With r2SCAN+rVV10, we obtain for Cs2O [Pnma] a density of 5.14 g/cm^3, a decomposition energy ΔEd (compound minus competing phases) of 18 meV atom⁻¹ and a cohesive energy of 2.64 eV per atom. Experiment gives Cs2O (R-3m) a density of 4.65 g/cm³ and a cohesive energy of 173 kcal/mol, or 2.501 eV per atom (atomization energy per formula unit).

Calculations on As3Ni4Se5 [No. 146] with r²SCAN yield a maximum atomic magnetic moment μ_max of 0.64 Bohr magnetons, a saturation magnetization of 0.04 T, an absolute DOS spin polarization at EF of 8 % and a min(E_non-FM) − EFM of -19 meV per magnetic atom.